First-principles data

| Crystal | Case | Theory | Remark | top of the ALD temperature window over a 50 to 400 °C sweep [°C] |
|---|---|---|---|---|
| thermal ALD of Ru on Ru(0001) using sequential pulses of Ru(DMBD)(CO)3, O2 and CH3OH | doses: 10 Pa for 2 s then 100 Pa for 10 s then 100 Pa for 10 s, with 5 s purges, dmbd: 2,3-dimethylbutadiene | a mean-field microkinetic model on optB88-vdW//rev-vdW-DF2 (worse than guessing on published processes) | this model missed its lab check; the model has no sink for the precursor's carbon, so any that stays limits growth; no sign that the precursor is stable | 400 |
| thermal ALD of Rh on Rh(111) from Rh(CH2CHCH2)3, then N2H4 | doses: 10 Pa for 2 s then 100 Pa for 10 s, with 5 s purges | a mean-field microkinetic model on optB88-vdW//rev-vdW-DF2 (worse than guessing on published processes) | this model missed its lab check; the model has no sink for the precursor's carbon, so any that stays limits growth; no sign that the precursor is stable | 400 |